First-principles data

ordered Sn₀.₁₂₅Si₀.₈₇₅ (Cm), -1.6% biaxial strain in the (001) plane; evGW0@r²SCAN; computed VBM–CBM gap 0.65 eV